TaW3Ni2 in Fmm2; HISS; lowest zone-center optical phonon frequency (negative if imaginary) 45.30 cm^-1